Calculated properties

At the GGA-PBEsol level, trigonal K₃BiAs₆Se₁₂ [P-3, trigonal] (+2% uniaxial strain along [1-100], other dimensions held) (remark: doubtful) shows a hole effective mass (harmonic mean over directions) of 1.367 m0.